DFT results

Crystal, System, Functional, Remark, Result
In replacing Hf near the interface of an amorphous HfO₂ layer on amorphous In₃GaZn₂O₈, "site in the amorphous HfO₂ film, 2.1 Å off interface 2, CN = 7 (O)", TASK, one site in one model; a metastable level in HSE06; the glass itself may hold the carrier; involves a charge at which the stack's own anions bond to each other; the same calculation in HSE06 missed its lab check, "trap energy E_T − E_V for the +1/0 transition, with respect to the a-In₃GaZn₂O₈ valence band 0.53 eV"
O vacancy with 2 N in place of 2 O beside it near the interface of amorphous Al₂O₃ on amorphous In₃GaZn₂O₈, "depth in a-In₃GaZn₂O₈ = 0.4 Å, relative to interface 1", HISS, one site in one model; the glass itself may hold the carrier; involves a charge at which two N have bonded as N2 or its anion; includes a wider rearrangement of the stack; an unsure charge correction; the same calculation in HSE06 missed its lab check, "trap energy E_T − E_V for the +5/+1 transition, with respect to the a-In₃GaZn₂O₈ valence band 2.32 eV"